Simulation summary

- Mg3Pt3Ge (R-3m): mBEEF density of electronic states g(E) within roughly 0.2 eV on either side of the Fermi level 0.388 states/eV per atom
- Zn2GeSiSb4 (I-42m): optB88-vdW density of electronic states g(E) within roughly 0.2 eV on either side of the Fermi level 0.106 states/eV per atom